Computed values

According to HSE06 hybrid DFT, N on O's site next to Zr on Al's site in alpha-Al2O3 (R-3c) (charge -1, spin 1/2, about C1 symmetry, nucleus: O with 3 Al at 1.81 to 2.04 Å and 1 Zr at 2.22 Å, 2.22 Å from the atom with the most spin) has a principal component of A(¹⁷O) with the smallest absolute value of -4.87 MHz, a ¹⁷O A-tensor eigenvalue of intermediate magnitude of -5.42 MHz, a ¹⁷O HFC principal value A$_{ii}$ (greatest in magnitude) of -16.2 MHz and a core correction A$_{1c}$ to the ¹⁷O Fermi-contact hyperfine coupling of 1.90 MHz.
At the harmonic transition-state theory on RPBE//rev-vdW-DF2 level, the HCHO* → HCO* + H* step on the (0001) facet of Ru precovered with 0.6 p-cymene per nm² (1.59 nm² cell, cymene: p-cymene) (remark: an adsorbed state may be short-lived) shows a log10 of the reverse rate coefficient in s⁻¹ per surface site at 300 °C, for unit coverages of the reacting species of 8.1.
At the DD-PBE0 on HSE06 geometries level, Ti$_{\mathrm{Hf}}$ in polar orthorhombic hafnium dioxide (No. 29) (charge -1, spin 1/2, about C1 symmetry, nucleus: Hf with 7 O at 2.05 to 2.29 Å, 3.37 Å from the atom with the most spin) (remark: hardly checked against measurements for such a metal; the electron may be partly the host's own; the isotropic part lacks core polarization) shows an isotropic hyperfine coupling constant of ¹⁷⁷Hf of 7.41 MHz and a ¹⁷⁷Hf anisotropic hyperfine parameter b (A∥ = a + 2b) of -0.21 MHz.
At the r2SCAN on HSE06 geometries level, Ta$_{\mathrm{Hf}}$-V$_{\mathrm{O}}$ in ordered Hf$_{0.5}$Zr$_{0.5}$O$_{2}$ (No. 7) (polar orthorhombic phase, Hf and Zr in alternate (001) planes, charge 0, spin 1/2, on the O site with 2 Hf and 2 Zr at a mean 2.19 Å, about C1 symmetry, nucleus: Hf with 7 O at 2.04 to 2.25 Å, 3.51 Å from the atom with the most spin) (remark: hardly checked against measurements for such a metal; the isotropic part lacks core polarization) shows an isotropic hyperfine coupling constant of ¹⁷⁷Hf of 15.8 MHz and a ¹⁷⁷Hf anisotropic hyperfine parameter b (A∥ = a + 2b) of 0.53 MHz.